Calculated properties

Calculations on TmAgTe2 (P3m1, #156) with r²SCAN+rVV10 (remark: 4f moments left out) yield a total magnetic moment per atom of 0.00 μB/atom.
Calculations on CaZr(AsO4)2 (I-4m2, #119) with r²SCAN yield a mean atomic volume of 12.4 Å^3/atom.
Calculations on PdS2 (P-3m1) with HSE06+D3 yield a total magnetic moment per atom of 0.00 μB/atom.
With r²SCAN+D4, we obtain for germanium monosulfide (Cmcm, #63) a formation energy from the elements of -0.28 eV per atom. In the lab, GeS (Pnma) shows a formation enthalpy of -69 kJ/mol (298 K).
Calculations on LiLu2AgMg8S12 (P1, #1) with r²SCAN yield a formation energy from the elements of -1.71 eV per atom.
With r²SCAN, we obtain for TiTa3C2N2 (R-3m, #166) a total magnetic moment per atom of 0.00 μB/atom.
With r²SCAN, we obtain for ordered Ge0.25Si0.75C (P-4m2, #115) a mean atomic volume of 10.7 Å^3/atom.
With GGA-PBEsol, we obtain for LiDy2Rh (Fm-3m, #225) a crystal density of 8.91 g/cm³ and a DOS at the Fermi level of 0.47 per eV per atom.
With r²SCAN, we obtain for WTe7O24 (R-3, #148) a mean atomic volume of 11.7 Å^3/atom.
Calculations on YScNi2Sb2 (P-4m2) with r²SCAN yield a mean atomic volume of 20.0 Å^3/atom.
Calculations on ZnAs2Cl2 (R-3m, #166) with r²SCAN+D4 yield a bulk modulus of 25 GPa.
Calculations on YScB2O6 (R-3, #148) (temperature: 300, grain: 20) with Boltzmann equation in PET-MAD, on a structure that the potential relaxed and DFT didn't yield a κ_l,avg (grain size 20 nm, 300 K, MLIP-BTE) of 3.82 W/mK.